First-principles data

With r2SCAN, for the best-conducting or the mean polarisation, we obtain for Y4ON3 (space group Pm-3m, no. 221) an energy ħω_pl of the lowest plasma resonance (highest-conductivity or mean polarisation) of 1.86 eV.